Calculated properties

Mo substituting for W in tungsten(VI) oxide (WO3) in P-42_1m (site fraction 1/8) was studied in DFT (r2SCAN), where its theoretical max. energy gap near E_F equals 1.504 eV and its theoretical electronic gap between occupied and empty levels equals 1.504 eV. Experimentally, undoped WO3 (P21/c) has a band gap of 2.7 eV.

Within r2SCAN+D3(BJ), Zr substituting for Sc in ScCl3 in R-3 (25% Zr) (remark: doubtful) is found to have a theoretical max. energy gap near E_F of 3.801 eV and a theoretical electronic gap between occupied and empty levels of 0.000 eV.